Simulation summary

r²SCAN + transition-state theory with a kT/h prefactor predicts that a regular N atom near the interface of nitrided SiO2 on the polar faces of 4H-SiC (1.0 Å into the 4H-SiC from interface 2, the C face, (000-1), of 4H-SiC against nitrided SiO2, total charge +1, reaction: H in a bond of the channel → H on the interface's N) (remark: one path at one site in one model; the reactants have a lower arrangement; not checked against measurements) has a log10 of the forward rate constant (s⁻¹) from the ZPE-corrected barrier at 125 °C of 8.4 and a log10 of the forward rate constant (s⁻¹) from the ZPE-corrected barrier at 400 °C of 10.5.